HSE06-D3(BJ)//r2SCAN+rVV10 with a ωB97M-V cluster correction predicts that the etch step (*O)2SiF2 + HCOOH(g) → (*O)SiF2(OCHO) + *OH (HCOOH breaking the Si-O back bond; once the site has reacted with 1 HF) on α-cristobalite SiO₂ cut along the (101) plane and hydroxylated to 4.9 Q³ Si–OH groups per nm² (periodic slab with a lateral area of 1.63 nm²) (remark: r2SCAN+rVV10 missed its lab check on barriers; a higher saddle may lie on the way) has an activation barrier (from the adsorbed state) of 0.81 eV, a transition-state energy (relative to the separated reactants) of 0.17 eV, a reverse barrier of 0.07 eV and an overall barrier (largest rise from any state to a later one) of 0.92 eV.
HSE06 ΔSCF on r2SCAN+rVV10 geometries gives a C atom (in C6MoO6; bonded to O and Mo; 2.2 Å above the adsorbate-free surface's top heavy atom; one of 4 alike) of reacted Mo(CO)6 (turned into C6H2MoNO6 (with NH2 from the slab, on Si)) on amorphous Si₃N₄ with NH₂ and NH surface densities of 4.3 and 4.3 nm⁻², respectively (surface coverage 0.86 nm⁻²) (remark: its lab check passed, but had no case like this; one small patch, and a learned potential made the glass; the surface is metastable, as it has a lower form; other products may be lower) a core-level C 1s binding energy (from the vacuum level of the adsorbate-free surface, calibrated to one measured line) of 291.13 eV.
LAK on r2SCAN geometries predicts that an O atom (neighbours Ga at 1.90 Å (which has 3 O), Ga at 1.91 Å (4 O), Zn at 2.03 Å (4 O), Zn at 2.36 Å (4 O); 2.59 Å from the defect) at an O vacancy (charge +1; the missing O was bonded to 2 Ga and 1 Zn; nearest metals Ga at 1.7 Å, Ga at 1.7 Å, Zn at 2.0 Å, Zn at 3.1 Å and Zn at 3.5 Å) in a-In–Ga–Zn–O with cation ratio In:Ga:Zn = 1:3:6 (remark: not checked against measurements; a learned potential made the glass; this form is never the stable one in HSE06) has an isotropic ¹⁷O hyperfine coupling of -83.0 MHz, a principal ¹⁷O hyperfine value (smallest in size) of -75.0 MHz, a principal ¹⁷O hyperfine value (middle in size) of -75.0 MHz and a principal ¹⁷O hyperfine value (largest in size) of -99.0 MHz.
PBEsol on HSE06 geometries gives Tiᵢ in α-gallium nitride (charge +1, spin 3/2, about C3v symmetry, nucleus: Ga with 4 N at 1.84 to 2.05 Å and 1 Ti at 2.34 Å, 2.34 Å from the atom with the most spin, mean of 3 alike) (remark: the ground state is unsure) a quadrupole coupling eQVzz/h of ⁶⁹Ga of -57.1 MHz and a net spin on the atom (in its Voronoi cell) of 0.063 electrons.
PBEsol gives a silicon adatom on silver (111) (remark: the same calculation in r2SCAN+rVV10 missed its lab check on barriers) a hopping diffusion barrier in the easiest direction of 0.093 eV and a barrier for exchange with a surface atom of 0.670 eV.
PBEsol predicts that Cl on O's site in a stack of orthorhombic Hf0.5Zr0.5O2 between TiN(111) electrodes with 5.6 more O per nm² (1.6 Å from the electrode's outer plane at interface 2, at a site bonded to 3 Ti + 1 Zr, 6.3×10¹³ per cm²) (remark: one site in one model) has a number of Bader electrons that the electrode gains from the defect of 0.45 and a Bader charge of the Cl atom of -0.79 e.
r2SCAN + SOC + Boltzmann transport with a constant mean free path predicts that LaRhSi [P213] (r2SCAN structure) (remark: the same calculation in r2SCAN missed its lab check) has an ordinary weak-field Hall coefficient at 295 K (negative if electron-like) of 10.5 ×10⁻¹⁰ m³/C.
r2SCAN+rVV10 gives a surface Si atom (bonded to 4 Ti and Si, and to Al of the adsorbate; level with the adsorbate-free surface's top heavy atom) beside intact adsorbed AlEt3 on bare C54-TiSi2(001) (coverage 0.64 per nm²) (remark: the thin slab distorts; the surface is metastable, as it has a lower form) a shortest bond length Si-Ti of 2.53 Å, a longest bond length Si-Ti of 2.81 Å, a bond length Si-Si of 2.58 Å and a bond length Si-Al (to the adsorbate) of 2.54 Å.
r2SCAN+rVV10 gives AlMe3 adsorbed on 4H-SiC(0001), with one OH on each top Si atom (coverage 1.02 per nm², intact) (remark: an idealized termination) a net Bader charge on the adsorbate of 0.06 e and a vacuum level shift on adsorption of 0.72 eV.
one-shot HSE06 on r2SCAN+rVV10 orbitals and geometries predicts that an unsupported 8-cation-layer Hf₀.₅Zr₀.₅O₂ (011) slab cleaved from the monoclinic P21/c phase (cations ordered in alternating Hf and Zr planes, 5 H₂O per surface, in-plane cell area 38 Å²) (remark: not checked against measurements) has an energy relative to the bulk monoclinic (P21/c) phase and free H2O at 0 K of -172.9 meV per cation.
r2SCAN+rVV10 predicts that H2 adsorbed on a full inhibitor layer of ethanol (bound by EtOH + OH* → C2H5O* + H2O; 4.1 per nm²) on amorphous TiO2 with 4.1 OH per nm² (1.46 nm² cell) (remark: this method missed its lab check on layers' densities and losses; one patch of a glass that a learned potential made) has a molecular adsorption energy (negative if bound) of -0.09 eV.
r2SCAN predicts that H interstitial in a TiN(001)/monoclinic HfO₂(010)/TiN(001) stack containing 3.7 additional O per nm² (monoclinic HfO₂ side of interface 1, 10.9 Å from the outer electrode plane, sheet density 9.4×10¹³ cm⁻²) (remark: one site in one model) has a charge state at the electrode's Fermi level of 1 e, a number of Bader electrons that the electrode gains from the defect of 0.58, a Bader charge of the H atom of 0.59 e and a length of the H atom's shortest bond, to O of 0.980 Å.
ωB97M-V//ωB97X-D3(BJ) gives gaseous C6H4N3 (SMILES c1ccc2c(c1)[N]N=N2) (remark: not checked against measurements; a ground state's spin is unsure) an adiabatic ionization energy of 9.08 eV.
r2SCAN-D4//ωB97X-D3(BJ) predicts that the gas-phase dissociative ionization e⁻ + HfCl3(OSiMe3) → HfCl2(OSiMe3) + Cl⁺ + 2 e⁻ (remark: not checked against measurements) has a thermochemical threshold energy at 0 K of 18.34 eV.
HSE06 gives Gd_Zr in tetragonal zirconium dioxide (remark: this charge state isn't settled) a distance from the Gd atom to its nearest neighbour, O (charge +1) of 2.20 Å, a displacement of the Gd atom from the lattice site (charge +1) of 0.06 Å, a distance from the Gd atom to its nearest neighbour, O (charge -1) of 2.26 Å and a displacement of the Gd atom from the lattice site (charge -1) of 0.00 Å.
ωB97M-V//ωB97X-D3(BJ) gives the AlCl₂⁺ + OH⁻ channel in the electron-impact ion-pair dissociation of gas-phase AlCl₂(OH) (remark: not checked against measurements) a thermochemical threshold energy at 0 K of 11.48 eV.